Task: estimate the DFT (HSE06) result for cotunnite-type manganese(II) fluoride.
Answer: band gap of the HSE06 run from which G0W0 starts 5.38 eV

Q: What does DFT (HSE06) give for beta-chromium oxyhydroxide (#31) (start: HSE06)?
A: The band gap of the HSE06 run from which G0W0 starts is 4.37 eV.

Task: estimate the DFT (HSE06) result for CoFe3Al2O8 (Imm2) (start: HSE06).
Answer: band gap of the HSE06 run from which G0W0 starts 1.27 eV

Q: What does DFT (HSE06) give for KCrS2 (R-3m) (start: HSE06)?
A: The band gap of the HSE06 run from which G0W0 starts is 2.51 eV.

Task: estimate the DFT (HSE06) result for cubic cobalt(II) oxide (#225) (start: HSE06).
Answer: band gap of the HSE06 run from which G0W0 starts 3.49 eV

Q: What does DFT (HSE06) give for CdMnO₂ (#123) (start: HSE06)?
A: The band gap of the HSE06 run from which G0W0 starts is 1.69 eV.